Computed values

When Ag in an interstitial position in α-Al2O3 (R-3c) (charge +2, spin 1/2, about Ci symmetry, nucleus: Al with 6 O at 1.82 to 1.99 Å, 3.71 Å from the atom with the most spin, mean of 2 alike) is calculated with r2SCAN on HSE06 geometries (remark: the isotropic part lacks core polarization), the ²⁷Al isotropic hyperfine coupling constant is 2.16 MHz and the ²⁷Al anisotropic hyperfine constant b (A∥ = a + 2b) is 0.92 MHz. When an Al vacancy neighboring Si incorporated on the Al sublattice in wurtzite AlN (charge -1, spin 1/2, about C1 symmetry, nucleus: Al with 4 N at 1.86 to 1.89 Å, 1.88 Å from the atom with the most spin) is calculated with r2SCAN on HSE06 geometries (remark: the isotropic part lacks core polarization), the ²⁷Al isotropic hyperfine coupling constant is -25.6 MHz and the ²⁷Al anisotropic hyperfine constant b (A∥ = a + 2b) is 1.14 MHz.